With ωB97X-D3(BJ), we obtain for the gas-phase protolysis B(CH3)3 + CH3OH → B(CH3)2(OCH3) + CH4 an entropy of activation at 298 K with respect to the free reactants (singlet channel, 1 bar standard state) of -179.7 J/(mol K) and a ZPVE term in the enthalpy barrier for the singlet channel with respect to infinitely separated reactants of 2.5 kJ mol⁻¹.
With ωB97X-D3(BJ), we obtain for the gas-phase protolysis Nb(CH3)3Cl2 + CH3OH → Nb(CH3O)(CH3)2Cl2 + CH4 an entropy of activation at 298 K with respect to the free reactants (singlet channel, 1 bar standard state) of -183.5 J/(mol K) and a ZPVE term in the enthalpy barrier for the singlet channel with respect to infinitely separated reactants of 2.2 kJ mol⁻¹.
With ωB97X-D3(BJ), we obtain for the ligand-exchange pathway from W(CH3)3Cl3 + Al(CH3)3 to W(CH3)4Cl2 + Al(CH3)2Cl in the gas phase an entropy of activation at 298 K with respect to the free reactants (singlet channel, 1 bar standard state) of -206.8 J/(mol K) and a ZPVE term in the enthalpy barrier for the singlet channel with respect to infinitely separated reactants of 9.6 kJ mol⁻¹.
Calculations on the gas-phase ligand exchange SiH2(OCH3)2 + AlH3 → SiH3OCH3 + AlH2(CH3O) with ωB97X-D3(BJ) yield an entropy of activation at 298 K with respect to the free reactants (singlet channel, 1 bar standard state) of -162.2 J/(mol K) and a ZPVE term in the enthalpy barrier for the singlet channel with respect to infinitely separated reactants of 13.8 kJ mol⁻¹.